First-principles data

Calculations on Sn-O bond breaking by NH3(aq) in SnO2 modeled as a Sn(OH)3-OSn(OH)3 cluster (3 added explicit waters, c(etchant) = 1 mol/L, via initial addition of the new group to the metal) with LC-ωPBE-D3(BJ)/SMD//B3LYP-D4 (remark: this method missed its lab check; the change with temperature is unreliable; the metal has fewer neighbors than in many solids, so may react far more easily than its film; the metal may hold too few waters; ωB97M-V's barriers on metals are below measured ones; forms with a further bridge, which can be much lower, were left out) yield a log10 of the per-bond transition state theory rate in s⁻¹ at 80 °C in 1 M etchant of 4.3.

With r2SCAN-D4/SMD//B3LYP-D4 with no outer waters, we obtain for [Al(H2O)6]³⁺ + C2H6O2 ⇌ [Al(C2H6O2)(H2O)5]³⁺ + H2O in water (ligand, in any protonation state: ethylene glycol) (remark: the same calculation in ωB97M-V/SMD missed its lab check; the method's mean absolute error on like measurements is 8.8 log units) a log₁₀ K_bind (25 °C) of 1.2.